Computed values

crystal  case  method  remark  free-surface segregation energy from a substitutional site in bulk Cu (negative if bound) (solute left where the cleavage finds it) [eV]
S at a Σ = 13 (431)[1̄11] symmetric tilt GB in face-centred cubic Cu  one solute atom per 0.98 nm²  DFT-r2SCAN  not checked against measurements  -2.57